Calculated properties

Compound  Symmetry  Functional  Remark  Result
Ba₈IrO₂(110) surface  C2/m, monoclinic  r2SCAN  on (110), next to Ba  barrier to splitting gaseous H2 in r2SCAN 0.093 eV; energy of H2's fragments side by side in r2SCAN -1.26 eV; transition-state energy for splitting H2 in r2SCAN 0.09 eV
hexagonal BaTcO₃(10-11) surface  -  r2SCAN  on (10−11), nearest to Tc  barrier to splitting gaseous H2 in r2SCAN 0.163 eV